Computed values

* amorphous HfO2 with 6.7 OH per nm², then modified (added HCl: 0.8 per nm²), recoil ejection of H2O from the surface, H2O with 1 O-Hf bond to the surface given 1.911 eV of translational energy straight out along the normal, its O starting 0.73 Å under the highest atom, single run in a 1.19 nm² cell at 0 K: r2SCAN molecular dynamics (remark: may be off, as the trajectory didn't conserve energy well; a learned potential made the glass) max atomic displacement (slab atoms, at the time of H2O escape) 0.32 Å